Computed values

- monoclinic Fr2CuAgS3O [No. 8]: GGA-PBEsol (remark: doubtful: the cell and its end members may not have kept one structure) mixing enthalpy with respect to Amm2 Fr2CuAgO4 and Amm2 Fr2CuAgS4 22.24 meV per atom